Computed values

Crystal & Symmetry & Theory & Theoretical band gap E_g [eV] \\
\hline
K2CaMgAs2 & P-4m2 & BLYP & 1.07 \\